Simulation summary

Calculations on a (110) slab of zinc blende aluminum phosphide (3.9 Å film) with DFT-PBEsol (remark: doubtful: it includes the strain energy of another functional's geometry) yield a surface energy σ of 0.80 J m⁻².
Calculations on a (11-20) slab of CoCuSi$_{4}$ in R-3m, rhombohedral (3.9 Å film) with PET-OMat-S (machine-learned potential) yield a surface energy σ of 1.18 J m⁻².